1. Y3GeTe2 (P-3m1, #164): PBEsol density of electronic states g(E) within roughly 0.2 eV on either side of the Fermi level 0.330 states/eV per atom, G_VRH 38.86 GPa, VRH Young's modulus 97.46 GPa, elastic constant C11 118.7 GPa, elastic constant C12 33.32 GPa, elastic constant C13 48.87 GPa